Within SevenNet-l3i5 (machine-learned potential), ZnHfN2 in R-3m is found to have a lowest optical phonon at the zone centre (negative if imaginary) of -79.87 cm⁻¹.